DFT results

| crystal | case | method | remark | Q_Bader of O (final state, incl. core-hole charge) [e] | Bader electrons gained by the adsorbate upon core-hole creation (overestimates the charge transfer) |
|---|---|---|---|---|---|
| α-cristobalite SiO2(101) with 4.9 single silanols per nm² | O atom (in C2H6InO3; bonded to 2 O) of the adsorbed product of the step O-InMe2* + O3 → O-InMe(CH2-OOOH)* (earlier: InMe3 binds at O-H and loses Me as CH4), coverage 0.61 per nm² | r2SCAN on r2SCAN+rVV10 geometries | the product may have lower forms; less sure, as electrons probably drifted into a level that the hole pulls down | -0.02 | 0.14 |